First-principles data

Formula & Symmetry & System & Functional & Remark & Result & experimental value \\
\hline
CaPtGe & No. 157 & silicon dopant on a germanium site, 1 in 9 & HSE06 & - & substitution energy 0.0 eV & - \\
Yb2Co3NiSi4 & No. 21 & - & MACE-MPA-0 (machine-learned potential) & - & shear modulus (VRH average) 64.25 GPa; isotropic Young's modulus in the Voigt–Reuss–Hill (VRH) scheme 162.4 GPa; largest normal-mode wavenumber at the simulation cell's Brillouin-zone center 370.7 cm-1; formation energy referenced to the I4/mmm phases of YbNi2Si2 and YbCo2Si2 -1.480 meV/atom; Voigt-Reuss-Hill Poisson ratio ν_VRH 0.264; longitudinal sound velocity vl (polycrystalline) 5.088 km s⁻¹ & - \\
CaTlTeI & No. 160 & free-standing 2D crystal, 3 layers & rVV10 & - & calculated electronic band gap 0.0 eV & - \\
MgZn3O4 & No. 11 & neutral zinc vacancy (site 1 of 3), 32-atom cell, from the pure elements & r2SCAN+D4 & - & formation enthalpy 5.1 eV & - \\
ZrRh2 & No. 62 & (100) facet, 11.1 Å film & MACE-MPA-0 (machine-learned potential) & - & surface energy γ 2.1 J/m2 & - \\
YTi2Al4 & No. 139 & neutral titanium vacancy, 28-atom cell & r2SCAN & - & average outward movement of the atoms coordinating the defect site -0.011 Å; maximum change in position of a host atom 0.068 Å & - \\
Cu7P & No. 225 & neutral interstitial hydrogen, 32-atom cell & PBEsol & - & N(E) within ~0.4 eV of EF 0.291 states/eV per atom & - \\
MnFe3Pt4Ni8 & No. 25 & gold dopant on a platinum site (site 2 of 4), 12.5% Au & r2SCAN & - & N(E) within ~0.4 eV of EF 0.568 states/eV per atom; spin polarization near EF -51.80 %; net magnetic moment of the simulation cell (spin only) 41.65 μ_B; largest local magnetic moment (spin contribution) 3.788 μ_B & - \\
MoCo5 & P-62m & - & r2SCAN & doubtful & N(E) within ~0.2 eV of EF 0.982 states/eV per atom; spin polarization near EF -38.52 %; largest local magnetic moment (spin contribution) 1.608 μ_B & - \\
MgNiIn & No. 62 & (100) facet, 17.0 Å film & HSE06 & - & calculated electronic band gap 0.0 eV & - \\
Ag2PO4 & No. 139 & neutral oxygen vacancy, 28-atom cell & r2SCAN & - & average outward movement of the atoms coordinating the defect site -0.206 Å; maximum change in position of a host atom 0.864 Å & - \\
IrRhZnGa & F-43m & - & PBEsol & - & bulk modulus B 229 GPa & - \\
Ca3Au4Zn2In2 & No. 164 & neutral indium on the gold site (8-fold site), 33-atom cell, from the pure elements & r2SCAN+SOC & doubtful: it includes the strain energy of another functional's geometry & formation enthalpy 0.9 eV & - \\
Ge3Sn3Si2 & No. 8 & - & r2SCAN & - & lattice parameter a 8.404 Å; unit-cell parameter b 8.416 Å; lattice constant c 7.266 Å; D_calc 4.985 g/cm3; nearest-neighbor distance averaged over all atoms 2.479 Å; lattice angle β of the conventional cell 125.2 degrees & - \\
Al3B2As5 & Imm2 & (100) surface, 5.6 Å film & r2SCAN & - & calculated direct gap Eg,dir 0.343 eV & - \\
Mn3O4 & No. 88 & - & HSE06 & - & calculated maximum bandgap in the neighbourhood of the Fermi energy 2.712 eV; calculated HOMO-LUMO energy gap ΔEHL 2.712 eV; largest local magnetic moment (spin contribution) 4.488 μ_B & Mn3O4 (hausmannite, I41/amd): ordered moment 3.78 μB (for Mn, 29 K, tetrahedral A site) \\
DyAgTe2 & No. 113 & (100) facet, 3.5 Å film & PBEsol & - & vacuum work function 5.0 eV & - \\
HfPt9Zn2 & No. 123 & nickel dopant on a platinum site (site 3 of 4), 1 in 18 & PBEsol & - & substitution energy 0.3 eV & - \\
NbRh & No. 10 & (001) facet, 18.0 Å film & HSE03 & - & N(E) within ~0.2 eV of EF 0.826 states/eV per atom & - \\
Sc2Te3 & No. 15 & (010) facet, 18.3 Å film & N12 & doubtful: it includes the strain energy of another functional's geometry & surface energy γ 0.2 J/m2 & - \\
Hf3TaRh2 & P4/mmm & - & LDA & - & N(E) within ~0.2 eV of EF 0.672 states/eV per atom & - \\
IrZn8 & - & (100)-oriented film, about 8 Å thick ({110} on the underlying cubic axes) & r2SCAN & - & N(E) within ~0.2 eV of EF 0.291 states/eV per atom & - \\
Ba2CaBiO6 & No. 148 & (11-20) facet, 9.2 Å film & HISS & - & N(E) within ~0.2 eV of EF 0.579 states/eV per atom & - \\
YAg2Si2 & No. 139 & strontium dopant on an yttrium site, 1 in 5 & LDA & doubtful: it includes the strain energy of another functional's geometry & substitution energy 0.6 eV & - \\